Simulation summary

1. amorphous oxide of Ga and Zn in the atomic ratio 2:1, H atom (neighbours Ga at 1.68 Å (which has 3 O), Ga at 1.94 Å (4 O); nearest O at 2.46 and 2.60 Å) at an O vacancy holding one H (charge -1; as H on metal; the missing O was bonded to 3 Ga; nearest metals Ga at 1.9 Å, Ga at 1.9 Å, Ga at 2.3 Å, Zn at 3.2 Å and Ga at 3.3 Å): HSE06 on r²SCAN geometries (remark: such values missed their lab check, which had only other elements; a learned potential made the glass; metals trap two of the electrons, and in HSE06 such forms are almost never as stable as charge +1) nuclear quadrupole coupling constant C_Q of ²H 0.059 MHz, asymmetry ηQ of the quadrupole coupling tensor 0.20
2. amorphous InGaZnO₄, H atom (neighbours In at 1.80 Å (which has 5 O), In at 2.25 Å (5 O), In at 2.35 Å (5 O); nearest O at 2.28 and 2.45 Å) at an O vacancy holding one H (charge -1; as H on metal; the missing O was bonded to 3 In and 1 Ga; nearest metals Ga at 1.5 Å, Zn at 1.9 Å, Ga at 2.2 Å, Zn at 3.2 Å and Ga at 3.3 Å): LAK on r²SCAN geometries (remark: such values missed their lab check, which had only other elements; a learned potential made the glass; metals trap two of the electrons, and in HSE06 such forms are almost never as stable as charge +1) nuclear quadrupole coupling constant C_Q of ²H 0.043 MHz, asymmetry ηQ of the quadrupole coupling tensor 0.13
3. amorphous In-Ga-Zn oxide (In:Ga:Zn = 1:1:4), H atom (neighbours Zn at 1.67 Å (which has 3 O), Zn at 1.75 Å (3 O), Zn at 2.17 Å (4 O); nearest O at 2.34 and 2.66 Å) at interstitial H (charge -1; as H on metal; nearest metals Zn at 1.7 Å, Zn at 1.8 Å, Zn at 2.2 Å, Zn at 2.7 Å and Zn at 2.9 Å): HSE06 on r²SCAN geometries (remark: such values missed their lab check, which had only other elements; a learned potential made the glass; usually not the lowest form at this charge; the sign means little, as η is near 1) nuclear quadrupole coupling constant C_Q of ²H 0.047 MHz, asymmetry ηQ of the quadrupole coupling tensor 0.93
4. amorphous In-Ga-Zn oxide (In:Ga:Zn = 1:3:6), H atom (neighbours Ga at 1.56 Å (which has 3 O); nearest O at 2.71 and 2.74 Å) at an O vacancy holding one H (charge -1; as H on metal; the missing O was bonded to 1 Ga and 3 Zn; nearest metals Ga at 1.7 Å, Zn at 2.0 Å, Zn at 2.7 Å, Zn at 3.1 Å and Zn at 3.2 Å): LAK on r²SCAN geometries (remark: such values missed their lab check, which had only other elements; a learned potential made the glass; it may ionize in a larger cell; metals trap two of the electrons, and in HSE06 such forms are almost never as stable as charge +1) nuclear quadrupole coupling constant C_Q of ²H 0.075 MHz, asymmetry ηQ of the quadrupole coupling tensor 0.07
5. amorphous In₂O₃, H atom (of a hydroxyl; nearest O at 0.967 and 2.22 Å; its O has In at 2.15 Å (which has 5 O), In at 2.22 Å (5 O), In at 2.44 Å (6 O)) at interstitial H (charge -1; as a hydroxyl; nearest metals In at 2.5 Å, In at 2.5 Å, In at 2.6 Å, In at 2.8 Å and In at 2.8 Å): LAK on r²SCAN geometries (remark: such values missed their lab check, which had only other elements; a learned potential made the glass; it may ionize in a larger cell; metals trap two of the electrons, and in HSE06 such forms are almost never as stable as charge +1; includes a lasting rearrangement of the glass) nuclear quadrupole coupling constant C_Q of ²H 0.291 MHz, asymmetry ηQ of the quadrupole coupling tensor 0.02
6. amorphous oxide of In and Zn in the atomic ratio 1:3, H atom (of a hydroxyl; nearest O at 0.974 and 2.11 Å; its O has Zn at 2.08 Å (which has 4 O), Zn at 2.09 Å (4 O), In at 2.32 Å (5 O)) at an O vacancy holding two H (charge +2; as one H on metal and a hydroxyl; the missing O was bonded to 3 In and 1 Zn; nearest metals Zn at 2.1 Å, In at 2.1 Å, In at 2.2 Å, In at 2.7 Å and Zn at 2.8 Å): DFT (r2SCAN) (remark: such values missed their lab check, which had only other elements; a learned potential made the glass) nuclear quadrupole coupling constant C_Q of ²H 0.267 MHz, asymmetry ηQ of the quadrupole coupling tensor 0.05